At the scalar-relativistic ωB97M-V level, the germanium–gold neutral-atom pair in isolation (state: lowest found, energy reference: free atoms) (remark: not checked against measurements) shows an interaction energy (0.8 Å apart) of 527.9 eV, an interaction energy (0.9 Å apart) of 326.1 eV, an interaction energy (1 Å apart) of 205.1 eV, an interaction energy (1.1 Å apart) of 128.3 eV, an interaction energy (1.2 Å apart) of 80.04 eV and an interaction energy (1.3 Å apart) of 49.50 eV. At the scalar-relativistic r2SCAN level, the sodium–tantalum neutral-atom pair in isolation (state: lowest found, energy reference: free atoms) (remark: not checked against measurements; lacks spin-orbit coupling, which matters here) shows an interaction energy (0.9 Å apart) of 140.3 eV, an interaction energy (1 Å apart) of 92.66 eV, an interaction energy (1.1 Å apart) of 62.28 eV, an interaction energy (1.2 Å apart) of 41.04 eV, an interaction energy (1.3 Å apart) of 26.98 eV and an interaction energy (1.4 Å apart) of 17.88 eV. According to scalar-relativistic LDA, the phosphorus–zirconium neutral-atom pair in isolation (state: lowest found, energy reference: free atoms) (remark: not checked against measurements) has an interaction energy (0.2 Å apart) of 10970.9 eV, an interaction energy (0.25 Å apart) of 6718.6 eV, an interaction energy (0.3 Å apart) of 4380.3 eV, an interaction energy (0.35 Å apart) of 3022.9 eV, an interaction energy (0.4 Å apart) of 2179.3 eV and an interaction energy (0.45 Å apart) of 1588.1 eV. According to scalar-relativistic PBE0, the gallium–silver neutral-atom pair in isolation (state: lowest found, energy reference: free atoms) (remark: not checked against measurements) has an interaction energy (0.3 Å apart) of 9062.5 eV, an interaction energy (0.35 Å apart) of 6058.0 eV, an interaction energy (0.4 Å apart) of 4226.6 eV, an interaction energy (0.45 Å apart) of 3052.1 eV, an interaction energy (0.5 Å apart) of 2179.0 eV and an interaction energy (0.6 Å apart) of 1154.0 eV. According to scalar-relativistic MP2, an isolated pair of neutral Zr and Tc atoms (lowest electronic state found, relative to the separate atoms) (remark: not checked against measurements) has an interaction energy (1.1 Å apart) of 104.5 eV, an interaction energy (1.2 Å apart) of 59.76 eV and an interaction energy (1.3 Å apart) of 32.14 eV. According to scalar-relativistic MP2, the nitrogen–lead neutral-atom pair in isolation (state: lowest found, energy reference: free atoms) (remark: not checked against measurements) has an interaction energy (0.3 Å apart) of 3670.5 eV, an interaction energy (0.35 Å apart) of 2478.9 eV, an interaction energy (0.4 Å apart) of 1739.9 eV, an interaction energy (0.45 Å apart) of 1257.9 eV, an interaction energy (0.5 Å apart) of 926.7 eV and an interaction energy (0.6 Å apart) of 519.6 eV. At the scalar-relativistic PBE0 level, the hydrogen–tin neutral-atom pair in isolation (state: lowest found, energy reference: free atoms) (remark: not checked against measurements) shows an interaction energy (1.2 Å apart) of 1.812 eV, an interaction energy (1.3 Å apart) of -0.070 eV and an interaction energy (1.4 Å apart) of -1.262 eV. At the scalar-relativistic CCSD(T) level, the germanium–osmium neutral-atom pair in isolation (state: lowest found, energy reference: free atoms) (remark: not checked against measurements; lacks spin-orbit coupling, which matters here; less sure, as one determinant describes the pair poorly) shows an interaction energy (1.3 Å apart) of 44.79 eV. According to scalar-relativistic Hartree-Fock, the silicon–osmium neutral-atom pair in isolation (state: lowest found, energy reference: free atoms) (remark: not checked against measurements) has an interaction energy (0.6 Å apart) of 833.7 eV, an interaction energy (0.7 Å apart) of 494.0 eV and an interaction energy (0.8 Å apart) of 305.5 eV. At the scalar-relativistic Hartree-Fock level, the titanium–molybdenum neutral-atom pair in isolation (state: lowest found, energy reference: free atoms) (remark: not checked against measurements) shows an interaction energy (0.25 Å apart) of 9610.1 eV, an interaction energy (0.3 Å apart) of 6402.4 eV, an interaction energy (0.35 Å apart) of 4311.6 eV, an interaction energy (0.4 Å apart) of 2989.1 eV, an interaction energy (0.45 Å apart) of 2149.8 eV and an interaction energy (0.5 Å apart) of 1582.6 eV. According to scalar-relativistic r2SCAN, the bromine–tin neutral-atom pair in isolation (state: lowest found, energy reference: free atoms) (remark: not checked against measurements) has an interaction energy (2.2 Å apart) of -2.825 eV. According to scalar-relativistic r2SCAN, the aluminum–rhenium neutral-atom pair in isolation (state: lowest found, energy reference: free atoms) (remark: not checked against measurements; lacks spin-orbit coupling, which matters here) has an interaction energy (1.5 Å apart) of 12.06 eV, an interaction energy (1.6 Å apart) of 7.084 eV, an interaction energy (1.8 Å apart) of 1.427 eV, an interaction energy (2 Å apart) of -0.999 eV and an interaction energy (2.2 Å apart) of -1.780 eV. At the scalar-relativistic PBE0 level, the neon–potassium neutral-atom pair in isolation (state: lowest found, energy reference: free atoms) (remark: not checked against measurements) shows an interaction energy (0.4 Å apart) of 911.1 eV, an interaction energy (0.45 Å apart) of 689.4 eV, an interaction energy (0.5 Å apart) of 515.5 eV, an interaction energy (0.6 Å apart) of 287.6 eV, an interaction energy (0.7 Å apart) of 168.5 eV and an interaction energy (0.8 Å apart) of 105.0 eV. At the scalar-relativistic r2SCAN level, an isolated pair of neutral Mg and Lu atoms (lowest electronic state found, relative to the separate atoms) (remark: not checked against measurements) shows an interaction energy (0.25 Å apart) of 8132.4 eV, an interaction energy (0.3 Å apart) of 5183.4 eV, an interaction energy (0.35 Å apart) of 3431.6 eV, an interaction energy (0.4 Å apart) of 2370.4 eV, an interaction energy (0.45 Å apart) of 1691.5 eV and an interaction energy (0.5 Å apart) of 1230.3 eV. According to scalar-relativistic ωB97M-V, an isolated pair of neutral I and Pt atoms (lowest electronic state found, relative to the separate atoms) (remark: not checked against measurements) has an interaction energy (0.9 Å apart) of 530.7 eV, an interaction energy (1 Å apart) of 336.5 eV and an interaction energy (1.1 Å apart) of 214.2 eV. At the scalar-relativistic PBE0 level, the niobium–thallium neutral-atom pair in isolation (state: lowest found, energy reference: free atoms) (remark: not checked against measurements) shows an interaction energy (0.35 Å apart) of 11089.4 eV, an interaction energy (0.4 Å apart) of 7631.6 eV, an interaction energy (0.45 Å apart) of 5332.3 eV, an interaction energy (0.5 Å apart) of 3808.7 eV, an interaction energy (0.6 Å apart) of 2095.6 eV and an interaction energy (0.7 Å apart) of 1226.9 eV.